Computed values

compound, case, theory, remark, P 2p binding energy minus that of phosphorus substituting for silicon in charge state +1 [eV], "initial-state term of ΔEB(P 2p) (reference: P on the Si site, defect charge +1) [eV]", final-state screening term in ΔEB(P 2p) relative to P_Si(q = +1) [eV]
4H-CSi, "P_C-Oᵢ, 4H polytype, charge -1, on the C site with 4 Si at 1.89 Å, atom: P with 4 Si at 2.14 to 2.19 Å, part of the defect", r2SCAN ΔSCF, "such values missed their lab check, which had only other elements", -4.04, -3.94, -0.10